Computed values

Within r2SCAN, PdNi₃Te₈ [C2/m] (remark: doubtful: it includes the strain energy of another functional's geometry) is found to have a formation energy of -0.25 eV per atom.